Computed values

Within r2SCAN ΔSCF on r2SCAN+rVV10 geometries, a surface O atom (bonded to Al, and to Ta of the adsorbate; accepting an H bond from O; 0.3 Å below the adsorbate-free surface's top heavy atom) beside reacted Ta(NtBu)(NEt2)3 (turned into C16H41N4Ta (with H2 from the slab, on O)) on amorphous Al2O3 with a surface OH density of 7.2 nm⁻² (θ = 0.45 nm⁻²) (remark: its lab check passed, but had no case like this; one small patch, and a learned potential made the glass; the surface is metastable, as it has a lower form; other products may be lower) is found to have an O 1s core ionization energy (relative to the vacuum level of the surface with no adsorbate, calibrated using one experimental peak) of 534.88 eV, an O 1s chemical shift referenced to the substrate's own O 1s line of -1.15 eV, an O 1s initial-state shift vs. the substrate line of -0.51 eV and an O 1s final-state shift vs. the substrate line of -0.64 eV. Within r2SCAN on HSE06 geometries, Y_Zr–C_O in monoclinic zirconia (P21/c, No. 14) (charge 0, spin 1/2, on the O site with 3 Zr at a mean 2.09 Å, about C1 symmetry, nucleus: C with 1 O at 1.44 Å, 2 Zr at 2.15 to 2.25 Å and 1 Y at 2.87 Å, part of the defect and with the most spin) is found to have a ∫(ρ↑ − ρ↓) dV over the atom's Voronoi cell of 0.696 electrons.